First-principles data

reaction Ru(cyclo[C(CH2CH3)CCHCHCH])(EtCp)* → Ru(EtCp)* + cyclo[C(CH2CH3)CCHCHCH]* on Ru(10-15) by RPBE//rev-vdW-DF2 (remark: this method puts whole depositions too far uphill) -> ΔE of reaction with adsorbates at infinite separation -0.02 eV